Calculated properties

RPA+rSE@PBEsol//r2SCAN+rVV10 run on HfCl4 adsorbed on Ge(100)-(2×1), with one OH and one H on each dimer, and every OH on the same side of the row, coverage 0.78 per nm², intact (remark: not checked against measurements; at best metastable, as a reacted form is lower in r2SCAN+rVV10) finished: adsorption energy (negative if bound) = -1.81 eV
ωB97M-V//r2SCAN+rVV10 run on SiMe3(NMe2) adsorbed on β-Si3N4(0001) with 6.0 F and 6.0 NH per nm², coverage 0.67 per nm², intact (remark: not checked against measurements) finished: adsorption energy (negative if bound) = -0.57 eV
CCSD(T)//ωB97X-D3(BJ) run on the gas-phase dissociation SnH2(OH2) → SnH2 + H2O (remark: not checked against measurements) finished: bond dissociation energy at 0 K = 0.45 eV
r2SCAN+rVV10 run on low-cristobalite SiO2 (101) facet terminated by single silanols at 4.9/nm², surface O atom (bonded to H and Si, and to Ta of the adsorbate; donating an H bond to O; 0.1 Å below the adsorbate-free surface's top heavy atom) beside intact adsorbed Ta(OEt)5, coverage 0.61 per nm² finished: bond length O-H = 1.00 Å, bond length O-Si = 1.65 Å, bond length O-Ta (to the adsorbate) = 2.29 Å, hydrogen-bond length from H to its acceptor (donated to O) = 1.72 Å
rev-vdW-DF2 run on Mn-for-Hf substitution in a freestanding 1T-phase HfSe2 monolayer finished: most stable charge with Fermi level in mid gap = 0.00 e
PBEsol run on polar Pca2₁ ZrO2 with cation-site fractions of 6.25% La and 6.25% Nb, stress-free, one quasi-random Zr28La2Nb2O64 cell, uniform polarization reversal through the tetragonal structure (remark: not checked against measurements) finished: energy of the reversed state relative to the start, with the dopants left in place = -5.5 meV per formula unit, spontaneous polarization (half the charge switched along c) = 51.9 μC/cm²
RPBE//r2SCAN+rVV10 run on otherwise hydrogen-covered silicon (001)-(2×1) surface, reaction BH2* + H* → BH* + H2(g) (elimination from an adsorbed fragment; the group's H leaves with the other site's H) at neighbouring atoms of two dimers in one row (Ge-BH2 and Ge-H), 2.36 nm² cell (remark: not checked against measurements; other bonds change too; the path's product lies well above the lowest; the surface rearranged as it relaxed) finished: reaction energy (to the separated products) = 1.60 eV, reaction energy (to the adsorbed products, before desorption) = 1.67 eV, desorption energy of the gaseous product = -0.06 eV
optB86b-vdW run on R-type H-MoTe2 homobilayer undergoing interlayer translation from AbA BcB to AbA CaC registry, sites lettered from the bottom, anions in capitals (remark: not checked against measurements; sensitive to the choice of valence shells) finished: interlayer binding energy = 24.70 meV/Å², sliding barrier = 22.09 meV per unit cell, sliding barrier per area = 2.060 meV/Å², peak interlayer shear stress = 516 MPa
rev-vdW-DF2 run on ring-opening step cyclo[C(C)CCHCHCH]* -> CCHCHCHCC* on the Ru(0001) surface (remark: not checked against measurements) finished: reaction energy (each species adsorbed separately) = -0.43 eV
r2SCAN+rVV10 run on periodic (001) heterostructure of alternating B1-phase MgO and CaO layers, 2 and 2 cation planes in turn, stress-free, space group P4/nmm, pseudocubic axes a ≤ b (remark: not checked against measurements) finished: lattice constant a = 4.570 Å, lattice constant b = 4.570 Å, lattice constant c = 4.451 Å, volume per formula unit = 23.24 Å³
HSE06 run on m-HfO2, Hf-site Cr (Cr_Hf), charge +2, spin 1, about C1 symmetry, nucleus: Hf with 7 O at 2.01 to 2.29 Å, 3.93 Å from the atom with the most spin (remark: hardly checked against measurements for such a metal; a lower, rearranged state exists; the isotropic part lacks core polarization) finished: isotropic ¹⁷⁷Hf hyperfine coupling a = -9.02 MHz, axial ¹⁷⁷Hf hyperfine coupling b (A∥ = a + 2b) = 0.29 MHz
ωB97M-V/C-PCM//B3LYP-D4 run on aqueous reaction HF + H4O6Si2 (SMILES O[Si]1(O)O[Si](O)(O)O1) → Si(OH)3(OSiF(OH)2), undissociated molecules at 1 mol/L in pure water, no explicit solvent (remark: checked against only a few measurements) finished: Gibbs energy of reaction at 25 °C = -112.1 kJ/mol
r2SCAN+rVV10 run on Zr(NEtMe)4 adsorbed on Si(100)-(2×1), with one Cl on each dimer atom, coverage 0.42 per nm², intact (remark: not checked against measurements; the gap nearly closes, so it's sensitive to the cell and method) finished: adsorption energy (negative if bound) = -0.68 eV
PBE0-D3(BJ) on r2SCAN+rVV10 geometries run on Si2N2O in the amorphous state, reaction Si-O + H2O → Si-OH + H-O of one molecule with one Si-O bond, at one 1.64 Å bond picked as typical, with the attacked Si bonded to 1 O and 3 N, and the leaving O to 2 Si at an angle of 114° to the bond (remark: barely checked against measurements; a learned potential made the glass; other bonds change too; probably about 0.2 eV too low, to judge by coupled cluster on molecules; includes the molecule's move from another atom, where it may react more easily; the attacked bond doesn't fully break) finished: activation barrier (from the molecule's lowest state beside the bond) = 2.16 eV
RPBE ΔSCF on r2SCAN+rVV10 geometries run on NiSi(010) (clean surface, Pnma indexing, b = shortest axis), O atom (bonded to C, and to Si of the surface) of intact adsorbed acetic acid, coverage 0.89 per nm² (remark: its lab check passed, but had no case like this; the thin slab distorts; the surface is metastable, as it has a lower form; at best metastable, as a reacted form is lower) finished: core-level O 1s binding energy (from the Fermi level, calibrated to one measured line) = 531.59 eV
PBEsol ΔSCF on r2SCAN+rVV10 geometries run on Mo(110) with half a monolayer of O adsorbed at three-fold hollows in a (2×1) pattern, surface O atom (bonded to 3 Mo, and to Ga of the adsorbate; 0.2 Å above the adsorbate-free surface's top heavy atom; one of 2 alike) beside reacted GaEt3 (split into C4H10Ga (on O) and C2H5 (on Mo)), coverage 0.89 per nm² (remark: its lab check passed, but had no case like this; other products may be lower) finished: core-level O 1s binding energy (from the Fermi level, calibrated to one measured line) = 530.90 eV